Calculated properties

[GGA-PBEsol] UBiTe in P4/nmm, neutral Bi vacancy, 24-atom cell: average nearest-neighbor outward relaxation at the defect site = -0.105 Å, maximum host-atom displacement Δr_max = 0.265 Å
[r²SCAN] CdPb₂SeTe₂ in P3m1, neutral antisite Cd on the Te sublattice (CdTe) (next to 6 Pb), 24 atoms/cell: average nearest-neighbor outward relaxation at the defect site = -0.014 Å, maximum host-atom displacement Δr_max = 0.135 Å
[r²SCAN] Al₇Cu₅Zr in C2, neutral antisite Al on the Cu sublattice (AlCu) (next to 6 Al and 4 Cu), 26 atoms/cell: average nearest-neighbor outward relaxation at the defect site = 0.052 Å, maximum host-atom displacement Δr_max = 0.196 Å
[r²SCAN] Y6ZrO12 in R-3, neutral O vacancy (next to 3 Y and 1 Zr), 38-atom cell: average nearest-neighbor outward relaxation at the defect site = 0.223 Å, maximum host-atom displacement Δr_max = 0.281 Å
[r²SCAN] InNiRh₂B in P4/mmm, neutral In vacancy defect (VIn), 30 atoms/cell: average nearest-neighbor outward relaxation at the defect site = 0.013 Å, maximum host-atom displacement Δr_max = 0.044 Å
[r2SCAN+rVV10] W₂Nb₂S₅Se₃ in Cm, neutral S vacancy defect (VS) (site 5 of 5), 24 atoms/cell: average nearest-neighbor outward relaxation at the defect site = 0.184 Å, maximum host-atom displacement Δr_max = 0.422 Å
[r²SCAN] Mg3Zn4S2Se5 in R3m, neutral Mg vacancy (next to 1 S and 3 Se), 42-atom cell: average nearest-neighbor outward relaxation at the defect site = -0.092 Å, maximum host-atom displacement Δr_max = 0.133 Å
[HSE] Mg3CdSn2O8 in Imm2, neutral Cd-on-Mg antisite (6-fold site), 28-atom cell: average nearest-neighbor outward relaxation at the defect site = 0.140 Å, maximum host-atom displacement Δr_max = 0.169 Å
[r²SCAN] Pt₆CoMn in P4/mmm, neutral Co vacancy defect (VCo), 32 atoms/cell (remark: not the ground state): average nearest-neighbor outward relaxation at the defect site = -0.015 Å, maximum host-atom displacement Δr_max = 0.016 Å
[HSE] CaTa₂O₆ (calcium metatantalate) in C2/m, neutral Ta vacancy defect (VTa), 36 atoms/cell: average nearest-neighbor outward relaxation at the defect site = -0.230 Å, maximum host-atom displacement Δr_max = 1.593 Å
[r²SCAN] PtAuBi6 in C2/m, neutral Pt vacancy, 32-atom cell: average nearest-neighbor outward relaxation at the defect site = -0.123 Å, maximum host-atom displacement Δr_max = 0.178 Å
[r2SCAN+rVV10] PtSTe in C2/m, neutral antisite Pt on the Te sublattice (PtTe), 36 atoms/cell: average nearest-neighbor outward relaxation at the defect site = -0.086 Å, maximum host-atom displacement Δr_max = 0.203 Å
[r²SCAN] CdHg4Se3Te2 in Cm, neutral Hg vacancy (site 1 of 4), 30-atom cell: average nearest-neighbor outward relaxation at the defect site = -0.223 Å, maximum host-atom displacement Δr_max = 0.329 Å
[r²SCAN] PdRh₅Se₈ in I4̄m2, neutral antisite Se on the Rh sublattice (SeRh) (4-fold site), 28 atoms/cell: average nearest-neighbor outward relaxation at the defect site = 0.204 Å, maximum host-atom displacement Δr_max = 0.248 Å
[r²SCAN] CuCrGeS4 in C2/m, neutral S-on-Ge antisite, 28-atom cell: average nearest-neighbor outward relaxation at the defect site = 0.013 Å, maximum host-atom displacement Δr_max = 0.021 Å
[r²SCAN] Si₂GeSn in P3m1, neutral antisite Sn on the Ge sublattice (SnGe) (next to 1 Si and 3 Sn), 36 atoms/cell: average nearest-neighbor outward relaxation at the defect site = 0.139 Å, maximum host-atom displacement Δr_max = 0.147 Å